First-principles data

* Fe migration along the Σ5 (310)[001] symmetric tilt grain boundary in fcc Cu: DFT (r2SCAN) (remark: this method missed its lab check) migration barrier of the pair of substitutional Fe and a vacancy on Cu sites (along [001]) 0.79 eV, migration barrier of the pair of substitutional Fe and a vacancy on Cu sites (along [1-30]) 1.01 eV, migration barrier of the Fe interstitial or interstitialcy (along [001]) 0.72 eV, migration barrier of the Fe interstitial or interstitialcy (along [1-30]) 0.96 eV